Crystal  Symmetry  Case  Functional  Remark  Result
wurtzite-type Al0.75Sc0.25N with charge-balanced vacancy concentrations of 2.08% on the cation sublattice and 2.08% on the N sublattice  -  unstressed, disorder represented by a single Al35Sc12N47 quasirandom cell  r2SCAN+rVV10  -  a lattice parameter 3.233 Å; cell length c 4.964 Å
the reaction SiCl2* → SiCl* + Cl* on Si-terminated IrSi(011) (axes b < a < c)  -  -  rev-vdW-DF2  not checked against measurements  energy change of the surface reaction, each species adsorbed on its own -0.03 eV
cubic W  Im-3m  interstitial H at the 1/2⟨111⟩ edge dislocation, b = 1/2⟨111⟩, ξ ∥ ⟨112⟩, (110) glide plane, defect repeated periodically every 7.7 Å along the line  DFT (PBEsol)  -  nearest-neighbor distance of H at the dislocation core 1.92 Å; Löwdin charge on H at the dislocation core -0.14 e; distance of the lowest-energy site from the dislocation core centre 2.1 Å; excess Voronoi volume of the lowest-energy site, evaluated in the undecorated dislocation core 9.6 %
tetragonal rutile O2Sn  -  manganese interstitial (Mn_{i})  DD-RSH-CAM  a lower state may be missing; less sure for a partly filled d or f shell; a charge may not be stable; the host's gap may be too wide; this method missed its lab check  (+3/+4) defect level above the top of the valence band 0.77 eV; (+3/+4) defect level below the bottom of the conduction band 3.38 eV
the reaction COH* → OH* + C* on Cu(111)  -  -  optB88-vdW//rev-vdW-DF2  not checked against measurements  energy change of the surface reaction, each species adsorbed on its own 0.95 eV
cubic CoSi  P213  carbon interstitial (C_{i}), another low-energy site, C coordinated by 3 Co and 3 Si, 1.77 Å from the closest ideal Si lattice site  r2SCAN meta-GGA  -  shortest carbon-cobalt distance 1.86 Å; shortest carbon-silicon distance 1.91 Å
gas-phase dissociative electron attachment e⁻ + AsH2(NHMe) → AsH2 + NHMe⁻  -  -  PBE0-D3(BJ)//ωB97X-D3(BJ)  not checked against measurements  0 K thermochemical threshold energy 2.15 eV
α-GaN  -  vacancy on the nitrogen sublattice (V_{N}), charge +2, spin 1/2, about C3v symmetry, nucleus: N with 4 Ga at 1.88 to 2.00 Å, 3.3 Å from the atom with the most spin, mean of 3 alike  HSE06 hybrid DFT  this charge is never the stable one  p-projected spin magnetization within the atom's PAW sphere 0.014 electrons
Au  Fm-3m  W on Au's site  DFT (PBEsol)  this method missed its lab check  Ω_rel -1.1 Å³; slope of the defect formation energy versus biaxial strain in the (111) plane (tensile positive) 7 meV/%; slope of defect formation energy vs. axial tensile strain, uniaxial stress in the [100] direction 1 meV/%
bare Ir(111) slab  -  surface Ir atom (bonded to 9 Ir, and to Cl of the adsorbate; level with the adsorbate-free surface's top heavy atom; one of 2 alike) beside intact adsorbed BCl3, areal coverage of 0.98 per square nanometer  r2SCAN+rVV10  at best metastable, as a reacted form is lower  smallest bond length d(Ir–Ir) 2.67 Å; maximum Ir–Ir bond length 2.80 Å; d(Ir–Cl_ads) 2.42 Å
amorphous InGaZnO4 quenched at 270 K/ps  -  Zn atom (neighbours O at 1.90, 2.00 and 2.04 Å; H at 1.66 Å; nearest metal Ga at 2.80 Å; 1.66 Å from the defect) at an O vacancy holding one H (charge -1; as H on metal; the missing O was bonded to 1 In and 3 Zn; nearest metals In at 1.6 Å, In at 1.8 Å, Zn at 2.0 Å, Zn at 3.6 Å and In at 3.9 Å)  HSE06 ΔSCF on r2SCAN geometries  not checked against measurements; a learned potential made the glass; metals trap two of the electrons, and in HSE06 such forms are almost never as stable as charge +1; includes a lasting rearrangement of the glass; without the cell's charged background, about 0.2 eV higher per unit of positive charge  Zn 2p core-level binding energy shift relative to the Zn average in the defect-free film 0.42 eV
C  Fd-3m  interstitial C, charge -1, spin 1/2, about C2v symmetry, nucleus: C with 4 C at 1.52 to 1.55 Å, 2.45 Å from the atom with the most spin, mean of 2 alike  r2SCAN on HSE06 geometries  -  integrated spin magnetization in the atom's Voronoi volume 0.004 electrons
gaseous ScCl2Br⁺  -  doublet, cation of: bromodichloroscandium  ωB97X-D3(BJ)  -  min. Sc-Cl distance (centre to ligand) 2.190 Å; maximum Sc–Cl distance (central atom to ligand) 2.294 Å; Sc–Br distance 2.518 Å; smallest bromine–scandium–chlorine angle 71 °; largest ∠Br–Sc–Cl 119 °; Cl–Sc–Cl angle 120 °
SF6 adsorbed on the hydrogen-terminated Si0.5Ge0.5(100) surface with a (2×1) dimer reconstruction and a single H on each dimer atom  -  undissociated, 0.82 molecules/nm²  r2SCAN+rVV10  one random arrangement of the alloy; at best metastable, as a reacted form is lower in r2SCAN+rVV10  Q_Bader(adsorbate), net -0.04 e; E_vac(after adsorption) − E_vac(before adsorption) -0.04 eV
the gas-phase ion-pair formation e⁻ + Sn(OMe)3 → Sn(OMe)2⁻ + OCH3⁺ (rearranged) + e⁻  -  -  PBE0-D3(BJ)//ωB97X-D3(BJ)  not checked against measurements  0 K thermochemical threshold energy 7.77 eV
orthorhombic MoN  Pnma  diffusion of interstitial hydrogen, tunneling neglected, along the fastest direction [010]  r2SCAN+rVV10 + harmonic transition-state theory on rescaled r2SCAN geometries and vibrations  not checked against measurements; most of the impurity would be trapped at vacancies, so a measured diffusivity would be lower  common logarithm of the diffusion constant in m² s⁻¹ at 100 °C -14.3; common logarithm of the diffusion constant in m² s⁻¹ at 400 °C -10.5; common logarithm of the diffusion constant in m² s⁻¹ at 800 °C -8.8; apparent activation energy of the diffusion coefficient at 400 °C 0.62 eV; log10 D0 (D0 in m²/s, T = 400 °C) -5.9
In-Ga-Zn oxide (amorphous, 3:1:1 metal atomic ratio)  -  O atom (bonded to 2 In, 1 Ga and 1 Zn at 1.91 to 2.51 Å), defect-free quenched configuration #3  HSE06 on r2SCAN geometries  such values missed their lab check; a learned potential made the glass  nuclear quadrupole coupling constant C_Q of ¹⁷O 2.04 MHz
c-BP  -  magnesium dopant on a boron site (Mg_{B}), defect charge of -1  HSE06 (partly with r2SCAN force constants) + T-matrix  not checked against measurements  resonant frequency of phonon–defect scattering 4.3 THz
a shorted capacitor of wurtzite AlN (0001) between Hf(0001) electrodes  -  8 cation planes thick, hcp Hf strained to fit the film, single domain  PBEsol with a finer k-mesh on r2SCAN+rVV10 geometries  the same calculation in HSE06 missed its lab check; an interface reacted  electron barrier Φe at the interface with negative bound polarization charge 1.96 eV; conduction-band offset from the electrode Fermi level (P toward the interface) 2.33 eV; hole Schottky barrier height with polarization pointing away from the interface 2.27 eV; hole SBH at the interface on the head side of the polarization vector 1.91 eV
the reaction Ru(C2H5)(Cp)* → Ru(C2H5)* + (Cp)* on Ru(0001)  -  -  r2SCAN+rVV10//rev-vdW-DF2  the same calculation in rev-vdW-DF2 missed its lab check  activation energy from the adsorbed reactant 0.41 eV
CH3N(CH)CH2* dissociation to CH3N(C)CH2* + H* at the (110) surface of molybdenum  -  -  rev-vdW-DF2  -  breaking C-H bond distance at the TS 1.66 Å; TS imaginary mode frequency with a frozen slab (absolute value) 838 cm-1; q_ads(TS), net Bader charge -1.18 e; ZPE correction to Ea,fwd -0.12 eV
wurtzite ZnO with Ca on 33.3% of the cation sites  -  stress-free, one quasi-random Zn32Ca16O48 cell  DFT (PBEsol)  not checked against measurements  static dielectric tensor component ε11 = ε22 at constant strain (3 ∥ c) 8.93; c-axis static dielectric constant, strain-clamped 11.45
one indium atom incorporated on the rhodium sublattice of RhAl at 4.3 Å below the Al/Rh-terminated (110) face  -  -  r2SCAN+rVV10 on rescaled rev-vdW-DF2 geometries  the same calculation in rev-vdW-DF2 missed its lab check on pure metals  energy change on replacing one rhodium atom with indium drawn from gaseous InH3 less 3/2 H2, the removed atom going to solid rhodium 2.05 eV
perovskite SrTiO3 with 1 Ti vacancy and 2 O vacancies in 4 formula units  -  lowest arrangement found, stress-free, space group P1, pseudocubic axes a ≤ b ≤ c, single domain at 0 K and fixed strain  r2SCAN+rVV10 with PBEsol's Born charges and ε∞  this method missed its lab check; functionals disagree on whether it's polar; seems to include a switch that may be irreversible; the cell is polar, so this may be a frozen ferroelectric's response; omits the quantum motion that keeps real SrTiO3 non-polar  dielectric constant along c between fields of ±1 MV/cm 126; field-induced polarisation along c at 1 MV/cm, stiffer sense 3.58 μC/cm²; Wst at 1 MV/cm (along c, stiffer sense) 1.60 J/cm³; field-induced polarization at 1 MV/cm along c (softer field polarity) 18.62 μC/cm²; stored energy density at 1 MV/cm along c (softer field polarity) 1.75 J/cm³
hydroxylated (-111) surface of monoclinic ZrO2 with 4.5 bridging OH groups per nm²  -  N atom (in C12H33HfN4; bonded to 2 C and Hf; one of 2 alike) of reacted Hf(NEtMe)4 (turned into C12H33HfN4 (with H from the slab, on O and Zr)), areal coverage of 0.75 per square nanometer  r2SCAN+rVV10  other products may be lower  length of the N–C bond 1.46 Å; length of the N–Hf bond 2.09 Å; Δz above the uppermost heavy atom of the adsorbate-free surface 3.5 Å
gaseous SbH2(SiMe3)  -  name: dihydrido(trimethylsilyl)antimony  r2SCAN-D4//ωB97X-D3(BJ)  not checked against measurements  ionisation energy (vertical) 8.37 eV; adiabatic ionisation potential (AIP) 7.78 eV
gas-phase dissociation Si(NMe2)(OMe)3 → Si(OMe)3 + NMe2  -  -  PBE0-D3(BJ)//ωB97X-D3(BJ)  not checked against measurements  BDE at 0 K 4.15 eV
the gas-phase ion-pair formation e⁻ + ZrOBr → ZrBr⁺ + O⁻ + e⁻  -  -  ωB97M-V//ωB97X-D3(BJ)  not checked against measurements  0 K thermochemical threshold energy 12.81 eV
bare AlN(10-10)  -  band of the antisymmetric Al-N stretch of N bonded to two Al and Mo (mixed with the skeletal bend at Mo bonded to Cl, N and two O; one mode per cell) at the reacting site after the step MoO2Cl2 → MoO2Cl* + Cl*, 0.9 nm² cell  rev-vdW-DF2  the product may have lower forms  harmonic frequency 691 cm-1
α-cristobalite SiO2(101) surface with 4.9 single silanol groups per nm²  -  surface O atom (bonded to Si, and to Si of the adsorbate; 0.1 Å above the adsorbate-free surface's top heavy atom) beside the adsorbed product of the step O-SiMe2(NMe2)* + N2O → O-SiMe(NMe2)(OMe)* + N2 (earlier: SiMe2(NMe2)2 binds at O-H and loses NMe2 as HNMe2), areal coverage of 0.61 per square nanometer  r2SCAN+rVV10  the product may have lower forms  length of the O–Si bond 1.62 Å; d(O–Si_ads) 1.63 Å
charge-compensated Tb-doped tetragonal Hf0.5Zr0.5O2 (P42/nmc) with Tb on 12.5% of cation sites and vacancies on 3.12% of O sites  -  unstressed, disorder represented by a single Hf14Zr14Tb4O62 quasirandom cell  HSE06 hybrid DFT  not checked against measurements; the tetragonal cell is distorted, and is tetragonal only on average; nearer to cubic than to tetragonal  average high-frequency dielectric constant ε∞ 4.49
iron–ruthenium neutral-atom pair in isolation  -  head-on approach along the lowest potential curve found, at the stated c.m. energy  scalar-relativistic Hartree-Fock  not checked against measurements  turning-point distance for a collision energy of 3 eV 1.943 Å; turning-point distance for a collision energy of 10 eV 1.608 Å; turning-point distance for a collision energy of 30 eV 1.287 Å; turning-point distance for a collision energy of 100 eV 1.017 Å; turning-point distance for a collision energy of 300 eV 0.802 Å; turning-point distance for a collision energy of 1000 eV 0.600 Å